First-principles data

* cubic AlOs in #221, Li solute, Δμ_i ≤ 0 and vacancy E_f ≥ 0 as the only bounds on the rich limits, no limits from other compounds: PBEsol on r2SCAN geometries (remark: the same calculation in r2SCAN missed its lab check; this route is in doubt) Os-rich equilibrium activation enthalpy of diffusion via V_Os, with its most stable site as the zero of energy 4.14 eV, equilibrium activation energy Q for diffusion via Al vacancies in the Os-rich limit, measured from its lowest-energy site 6.52 eV, equilibrium activation energy Q for diffusion via Os vacancies in the Al-rich limit, measured from its lowest-energy site 3.43 eV, Al-rich equilibrium activation enthalpy of diffusion via V_Al, with its most stable site as the zero of energy 8.64 eV